{"formula": "half-Heusler TiNiGe", "sg": "F-43m", "xc": "r2SCAN+rVV10", "magnetization M [μB/atom]": 0.00}
{"formula": "Sb1 Sn2 Te3", "sg": "P-3m1", "xc": "r²SCAN", "magnetization M [μB/atom]": 0.00}
{"formula": "P1 S1 Si1", "sg": "Pnma", "xc": "r²SCAN", "magnetization M [μB/atom]": 0.00}
{"formula": "Pb1 Rh3 Sn2", "sg": "P-62m", "xc": "r²SCAN", "magnetization M [μB/atom]": 0.00}
{"formula": "Co2 Cu3 O6 Sc1", "sg": "P6_3/mcm", "xc": "r2SCAN+U", "magnetization M [μB/atom]": 0.00}
{"formula": "Zn2Ni3O8", "sg": "P63mc", "xc": "r2SCAN+U+rVV10", "magnetization M [μB/atom]": 0.00}
{"formula": "As2 S2 Se1", "sg": "P2_1/c", "xc": "r2SCAN+rVV10", "magnetization M [μB/atom]": 0.00}
{"formula": "Bi1 Ir1 Ti1", "sg": "F-43m", "xc": "r²SCAN", "magnetization M [μB/atom]": 0.00}
{"formula": "Ca2 O6 V1", "sg": "P2_1/c", "xc": "r2SCAN+U", "magnetization M [μB/atom]": 0.00}
{"formula": "La1 S3 Tl3", "sg": "P2_1/m", "xc": "r2SCAN+rVV10", "magnetization M [μB/atom]": 0.00}
{"formula": "GdTaO3", "sg": "P21", "xc": "r²SCAN", "magnetization M [μB/atom]": 0.00}
{"formula": "GeSi2P4", "sg": "I-42m", "xc": "r²SCAN", "magnetization M [μB/atom]": 0.00}
{"formula": "Bi1 K1 O6 Sr1 Te1", "sg": "Pc", "xc": "r²SCAN", "magnetization M [μB/atom]": 0.00}
{"formula": "ReMn3Al5Si3", "sg": "P4mm", "xc": "r²SCAN", "remark": "the magnetic order is undecided", "magnetization M [μB/atom]": 0.19}
{"formula": "Ti2WC3", "sg": "C2/m", "xc": "r²SCAN", "magnetization M [μB/atom]": 0.00}
{"formula": "Bi1 Ga1 O3", "sg": "Cm", "xc": "r²SCAN", "magnetization M [μB/atom]": 0.00}
{"formula": "La2 O4 Zn1", "sg": "Pnma", "xc": "HSE06", "magnetization M [μB/atom]": 0.00}
{"formula": "Ga1 Ge1 Li3 Pt1", "sg": "P3m1", "xc": "r²SCAN", "magnetization M [μB/atom]": 0.00}
{"formula": "S5 Sn4 Sr3", "sg": "R-3m", "xc": "r2SCAN+rVV10", "magnetization M [μB/atom]": 0.00}
{"formula": "Co2P", "sg": "Fm-3m", "xc": "r²SCAN", "magnetization M [μB/atom]": 0.00}
{"formula": "Mg1 S8 Sr1 Tm5", "sg": "Immm", "xc": "r²SCAN", "remark": "4f moments left out", "magnetization M [μB/atom]": 0.00}
{"formula": "HfTa5Al2", "sg": "P-4m2", "xc": "r²SCAN", "magnetization M [μB/atom]": 0.00}
{"formula": "Be3 Mg1 Se4", "sg": "Pmn2_1", "xc": "r2SCAN+rVV10", "magnetization M [μB/atom]": 0.00}
{"formula": "Al4 C7 Hf4 Li1", "sg": "P-3m1", "xc": "r²SCAN", "magnetization M [μB/atom]": 0.00}
{"formula": "Sn(OH)N", "sg": "Cmc21", "xc": "HSE06+D3", "magnetization M [μB/atom]": 0.00}
{"formula": "As1 Ca2 S1", "sg": "R-3m", "xc": "r²SCAN", "magnetization M [μB/atom]": 0.00}
{"formula": "Fe3 Ga2 Te3", "sg": "P-3m1", "xc": "r²SCAN", "remark": "the magnetic order is undecided", "magnetization M [μB/atom]": 0.92}
{"formula": "C2 Hf1 Ta1", "sg": "I4_1/amd", "xc": "r²SCAN", "magnetization M [μB/atom]": 0.00}
{"formula": "Lu2 O7 Pb4", "sg": "P-42m", "xc": "r²SCAN", "magnetization M [μB/atom]": 0.00}
{"formula": "Cr1 Cu1 S2", "sg": "P2_1/m", "xc": "r2SCAN+rVV10", "magnetization M [μB/atom]": 0.00}
{"formula": "Hf1 Mo4 Nb7", "sg": "P-3m1", "xc": "PBEsol", "magnetization M [μB/atom]": 0.00}
{"formula": "Cu3 Ga1 Te4", "sg": "I-42m", "xc": "r2SCAN+rVV10", "magnetization M [μB/atom]": 0.00}